First-principles data

crystal, space group, functional, remark, formation energy [eV/atom]
Sn2GaAgBa, I-4m2, SCAN+rVV10, doubtful: it includes the strain energy of another functional's geometry, -0.48
Bi2GaIn, P3m1, LDA, -, 0.03
Sr4SbBr5, C2/m, LDA, doubtful: it includes the strain energy of another functional's geometry, -2.09
Mg4SiSn, P4/mmm, rVV10, -, -0.12
ZnTl2La3, P-3m1, LDA, doubtful: it includes the strain energy of another functional's geometry, -0.38
WRuCo4Si4, Cmmm, mBEEF, -, -0.06
LuNa3BrCl5, P1, HSE06, -, -2.11
FeNbTi, Imma, LAK, doubtful: it includes the strain energy of another functional's geometry, 0.29
Co2NiIn3, C2/m, PET-OMat-S (machine-learned potential), -, 0.20
SiGe7, R3, PBEsol, -, 0.12
Pt3S2SeOTe2, Cm, r2SCAN, doubtful: it relaxed to a cell whose proportions differ from the given one's by over 8%, -0.37
AgTlInAlF6, F-43m, PET-MAD-S 1.6 (machine-learned potential), -, -2.57
ZrHf2Ca3N6, C2/m, PET-MAD-S 1.6 (machine-learned potential), -, -1.83
FeNiCo, Imm2, GAM, doubtful: it includes the strain energy of another functional's geometry, 0.00
AuV2C, R3m, r2SCAN, -, -0.45
InBNAs, R3m, PBEsol, -, 0.16
AuAg3Ca2, R-3m, HSE06, -, -0.34
InAu5, R32, PBEsol, -, -0.10
AlNbTi, P63/mmc, OFR2, -, -0.35
CoB, Pnma, PBEsol, -, -0.48
Sr2RhZn, Amm2, HSE06, doubtful: it includes the strain energy of another functional's geometry, -0.32
NiTi2Si, P4/mmm, rev-vdW-DF2, doubtful: it includes the strain energy of another functional's geometry, -0.54
PbGa2MgN4, I-42m, PET-OMAD-S (machine-learned potential), -, -0.25
TiPdCuIn, F-43m, HSE06, -, -0.47